[MS2] platinum vanadium molybdenum telluride (PtVMoTe₆) (Cm): average DOS within approximately ±0.2 eV of the Fermi level = 0.336 states/eV per atom
[LDA] FeCoSi (P63/mmc): average DOS within approximately ±0.2 eV of the Fermi level = 1.188 states/eV per atom, spin polarisation near the Fermi level = -37.48 %, maximum spin magnetic moment on a single atom = 1.568 μ_B